Computed values

## Ti3NiIr2GaAl2 (Amm2), 193Ir Mössbauer spectrum
r2SCAN results
QS(Ir): 4.13 mm/s
main component Vzz of the EFG tensor at Ir: 26.5 ×10²¹ V/m²
EFG asymmetry (Ir): 0.26

## IrPd2Sc3 (P4/mmm, tetragonal), Mössbauer hyperfine parameters of 193Ir
r2SCAN results
QS(Ir): 0.17 mm/s
main component Vzz of the EFG tensor at Ir: 1.10 ×10²¹ V/m²
EFG asymmetry (Ir): 0.00

## IrMn8Nb3 (P3m1, trigonal), Mössbauer hyperfine parameters of 193Ir
r2SCAN results
QS(Ir): -0.74 mm/s
main component Vzz of the EFG tensor at Ir: -4.33 ×10²¹ V/m²
EFG asymmetry (Ir): 0.84

## HfInIrO6 (P42nm, tetragonal), Mössbauer hyperfine parameters of 193Ir
r2SCAN results
QS(Ir): 3.73 mm/s
main component Vzz of the EFG tensor at Ir: 24.1 ×10²¹ V/m²
EFG asymmetry (Ir): 0.17